First-principles data

Within DFT (PBEsol), random substitution of copper by bromine in cubic Cu in #225 (5.8 per 100 lattice sites) is found to have a minimum interatomic distance r_min for Br-Br pairs of 2.95 angstrom, a d_min(Br–Cu) of 2.40 angstrom and a minimum interatomic distance r_min for Cu-Cu pairs of 2.29 angstrom.